Computed values

crystal	symmetry	case	theory	result
Ti6Ge2Si	P31m	neutral Si vacancy, 54-atom cell	HISS	electronic DOS in a window of about ±0.4 eV centered on the Fermi energy 0.441 states/eV per atom
Nb4Ru5Ir	P-1	(100) surface, 8.9 Å film	WC	electronic DOS in a window of about ±0.2 eV centered on the Fermi energy 0.748 states/eV per atom